DFT results

ScInSi2O7 (Imma), -1% biaxial strain in the (001) plane | HSE12s | theoretical band gap: 5.05 eV
In3Al2PSb4 (C2), -3% biaxial strain in the (001) plane | evGW@r2SCAN | theoretical smallest valence-to-conduction band gap at the same k-point: 1.499 eV
ZnLa2MnO6 (R-3) | r2SCAN+rVV10 | atomic volume: 11.7 Å3/atom
Ag8Ge (I4/mmm) | r2SCAN+rVV10+SOC | density of states N(E) averaged over approximately E_F ± 0.2 eV: 0.235 states/eV per atom
CaIn (Pm-3m), on the lattice of CaLi | LDA | elastic modulus C44: 30.29 GPa | polycrystalline longitudinal sound velocity: 3.339 km s⁻¹ | polycrystalline transverse sound velocity: 1.972 km s⁻¹ | elastic Debye temperature θ_D: 212.2 K
MgAg2SiTeSe3 (Cm), Cm order with 67% unlike pairs | PBEsol0 | theoretical band gap: 2.10 eV
Pd5Al (Pmmn) | MACE-MPA-0 (machine-learned potential) | atomic volume: 15.1 Å3/atom
NiAg2CuSn4 (C2/m) | PBEsol | wavenumber of the lowest-lying optical phonon at the Brillouin zone centre (negative if imaginary): 55.93 1/cm
IrNiCu2 (C2/m), -2% biaxial strain in the (100) plane | r2SCAN+rVV10 | density of states N(E) averaged over approximately E_F ± 0.2 eV: 0.805 states/eV per atom | mean Fermi velocity ⟨v_F⟩: 3.354 10⁵ m/s
C6H8FNS2 (P41) | rVV10 | elastic modulus C13: 11.96 GPa | elastic modulus C33: 18.43 GPa | elastic modulus C44: 11.42 GPa | Poisson's ratio (Voigt–Reuss–Hill average): 0.296
CoNb6 (I4/mmm), +1.5% uniaxial strain along [001], other dimensions held | PET-MAD-S 1.6 (machine-learned potential) | energy difference ΔE with respect to the unstrained lattice: 2.227 meV atom⁻¹ | longitudinal stress in uniaxial tension (+) or compression (−): 2.876 GPa
Al7PSb6 (I-4m2) | PBEsol | atomic volume: 27.9 Å3/atom